At the r²SCAN level, BaPdF6 [R-3m] shows a shortest Pd–F distance of 1.92 angstrom and a shortest Ba–F distance of 2.81 angstrom.